At the r²SCAN+U level, BaLa$_{8}$CoSi$_{6}$O$_{26}$ (P1, #1) shows a volume of 13.8 Å³/atom.

According to r2SCAN, Zr$_{6}$BiSb (Pm$\bar{3}$, #200) has a field gradient Vzz (Zr) of 6.50 ×10²¹ V/m², a field gradient's asymmetry (Zr) of 0.13, a quadrupole coupling size (Zr) of 27.7 MHz, a highest NQR line (Zr) of 8.27 MHz, a field gradient Vzz (Bi) of 0.00 ×10²¹ V/m² and a field gradient Vzz (Sb) of 0.00 ×10²¹ V/m².